DFT results

optPBE-vdW run on Sc8Pt4Cu2ZnCd in P2/m (remark: doubtful: it includes the strain energy of another functional's geometry) finished: enthalpy of mixing ΔH_mix from the R-3m end members Sc4Pt2CuZn and Sc4Pt2CuCd = 1.088 meV/atom